When CsH₃Sr [Pm-3m] is calculated with DD-RSH-CAM with spin-orbit coupling, the calculated band gap Eg is 5.33 eV.
When Ga₂SnTe [I-42d] is calculated with G0W0 with spin-orbit coupling, the calculated band gap Eg is 0.48 eV.
When ordered InSe₀.₅S₀.₅ [P2₁2₁2₁] is calculated with DFT-HSE06, the calculated band gap Eg is 1.87 eV.
When F₇H₃Li₂Mg₃Rb₂ [Immm] is calculated with DFT-HSE06, the calculated band gap Eg is 7.33 eV.
When TaIrSi [F-43m] is calculated with DFT-HSE06, the calculated band gap Eg is 1.45 eV.
We ran DFT-r2SCAN on B₂LuRe₃ [P6/mmm] and found that its calculated band gap Eg is 0.00 eV.
When InNaTe₂ [I4/mcm] is calculated with r2SCAN+rVV10, the calculated band gap Eg is 0.95 eV.
We ran DFT-HSE06 on Cu₃NaSe₄Ti [Cm] and found that its calculated band gap Eg is 1.96 eV.
When Cd₃Mg₂Ni₃ [P4/mmm] is calculated with DFT-PBEsol, the calculated band gap Eg is 0.00 eV.
We ran r2SCANh on CsCdAuTe2 [Cccm] and found that its calculated band gap Eg is 2.71 eV.
We ran DD-r2SCANH with spin-orbit coupling on As₃Cs₂P₄Tl [Cc] and found that its calculated band gap Eg is 2.28 eV.
When Ge₂O₆Te [P-31m] is calculated with DFT-HSE06, the calculated band gap Eg is 3.05 eV.